Calculated properties

substitutional N on the O site near the interface of Al<sub>2</sub>O<sub>3</sub> on Al<sub>0.25</sub>Ga<sub>0.75</sub>N(0001), 2.9 Å into the amorphous Al2O3 from interface 2, the N face, (000-1), of Al0.25Ga0.75N against Al2O3, at a site bonded to 3 Al, Fermi level at the VBM of Al0.25Ga0.75N, against N2 molecules and O2 molecules by HISS (remark: one site in one model; not converged with the cell's size; its depth differs with its charge; not checked against measurements) => ΔE<sub>f</sub>, charge state +2 2.95 eV
bulk BP (F-43m) in which Ge substitutes for 3.12% of the P (N_Ge = 1.3×10²¹ cm⁻³), periodic dopants in charge state q = 0, undoped lattice parameters from r2SCAN, w/o SOC by r2SCAN (remark: not checked against measurements) => zone-folding-corrected Fermi velocity ratio v<sub>F</sub>(doped)/v<sub>F</sub>(undoped band) 0.97, fraction of spectral weight remaining in the unfolded band at the Fermi surface (FS) 85 %, Ge-projected weight of the band at E<sub>F</sub> 7.2 %, pre-doping band weight on the replaced atom at E<sub>F</sub> 1.8 %
a free-standing (01-12) film of 8 cation layers cut from α (corundum, R-3c) Al2O3, indexed on a 4.8 × 4.8 × 13.0 Å cell, with 1 × (3 O replaced by 2 N) on each face per 24 Å² cell by PBEsol on r2SCAN+rVV10 geometries (remark: not checked against measurements) => E<sub>surf</sub> (mean of both faces, relative to the crystal and free NH3 and H2O at 0 K) 5.8 J/m^2, energy relative to the bulk α (corundum, R-3c) phase and free NH<sub>3</sub> and H<sub>2</sub>O at 0 K 1097.6 meV per cation, energy of the substituted film plus released H<sub>2</sub>O minus that of the bare film plus consumed NH<sub>3</sub>, per 3 O replaced by 2 N 5.998 eV, size of the vacuum-level shift from one face to the other 0.00 eV
inward diffusion of H at the ferromagnetic Ni(111) surface, initial state: most stable subsurface site down to 2.15 Å, final state: most stable site 2.15–4.3 Å deep, moving atom: the most weakly adsorbed of 5 H per cell (10.5 nm⁻²), others remain adsorbed by rev-vdW-DF2 (remark: not checked against measurements) => overall ΔE‡ (no ZPE correction) 0.49 eV, zero-point energy correction to the barrier 0.06 eV, pre-exponential factor at 300 °C 8.1e+12 s⁻¹
ordered Mg<sub>0.5</sub>Zn<sub>0.5</sub>O in Pmc2<sub>1</sub>, B interstitial (B<sub>i</sub>), ordered alloy by r2SCAN with HSE06 band edges (remark: a lower state may be missing; an unsure finite-size correction; the host's gap may be too narrow) => E(+3/+1) - E<sub>VBM</sub> 2.71 eV, E<sub>CBM</sub> - E(+3/+1) 1.16 eV
AlSb (F-43m) with C on 1.56% of the Sb sites (2.7×10²⁰ cm⁻³), periodic array of neutral dopants, at the undoped r2SCAN+rVV10 lattice, no spin-orbit coupling by LAK on r2SCAN geometries (remark: the same calculation in HSE06 missed its lab check) => optical (conductivity) effective mass of holes 0.415 m0, ħω_p 0.943 eV
monoclinic HfO<sub>2</sub> in P2<sub>1</sub>/c, Ir at the Hf position (Ir<sub>Hf</sub>), charge 0, spin 1/2, about C1 symmetry, nucleus: O with 1 Ir at 2.13 Å and 3 Hf at 2.17 to 2.32 Å, 2.13 Å from the atom with the most spin by r2SCAN on HSE06 geometries => ¹⁷O quadrupole coupling constant -4.09 MHz, net unpaired spin inside the atomic Voronoi polyhedron 0.021 electrons
amorphous indium zinc oxide with an atomic In:Zn ratio of 1:2, O atom (neighbours Zn at 1.93 Å (which has 4 O), Zn at 1.96 Å (4 O), In at 2.17 Å (6 O), In at 2.35 Å (6 O)), no defects, quench #3, broadening = 1 eV, energy calibrated to expt. ZnO peak by r2SCAN with a full core hole (remark: not checked against measurements; a learned potential made the glass) => O K-edge σ<sub>abs</sub> at peak 1 of 4 0.90 Mb, absolute height of the 2nd of 4 peaks in the oxygen K-edge absorption spectrum 0.90 Mb, σ<sub>abs</sub> at the 3rd of 4 O K-edge peaks 0.75 Mb, O K-edge NEXAFS peak height (absolute cross section, 4th of 4 peaks) 0.45 Mb
amorphous In-Ga-Zn oxide (In:Ga:Zn = 2:1:3), Ga atom (bonded to 4 O; 3.30 Å from the defect) at interstitial H (charge -1; as a hydroxyl; nearest metals In at 2.5 Å, In at 2.5 Å, Zn at 2.9 Å, In at 2.9 Å and Zn at 3.0 Å) by HSE06 on r2SCAN geometries (remark: such values missed their lab check; a learned potential made the glass; metals trap two of the electrons, and in HSE06 such forms are almost never as stable as charge +1; includes a lasting rearrangement of the glass; the sign means little, as η is near 1) => ⁷¹Ga quadrupole coupling constant (C_Q) -13.4 MHz
Ni<sub>3</sub>Si in Pm-3m, Cu3Au-type (L1_2), tensile loading in the [100] direction, zero transverse and shear stresses by PBEsol (remark: past the first instability in r2SCAN) => true tensile stress at 35% strain 42.6 GPa, true tensile stress at 37.5% strain 41.8 GPa
amorphous gallium zinc oxide with an atomic Ga:Zn ratio of 2:1, O atom (bonded to 3 Ga; 2.25 Å from the defect) at an O vacancy (charge +2; the missing O was bonded to 2 Ga and 1 Zn; nearest metals Ga at 2.3 Å, Ga at 2.5 Å, Ga at 2.6 Å, Zn at 3.1 Å and Ga at 3.4 Å) by r2SCAN (remark: not checked against measurements; a learned potential made the glass; without the cell's charged background, about 0.2 eV higher per unit of positive charge; with the core hole its sign may differ) => initial-state chemical shift of the O 1s binding energy from its mean in the defect-free film 0.38 eV, initial-state O 1s core-level binding energy shift relative to the same atom in the defect-free structure 0.02 eV
reaction IrO(Cp)* → IrO* + (Cp)* on Ir(100) by r2SCAN+rVV10//rev-vdW-DF2 (remark: the same calculation in rev-vdW-DF2 missed its lab check; an adsorbate's ring lies on the surface, and has nearly left its metal) => transition-state energy relative to the adsorbed reactant 0.19 eV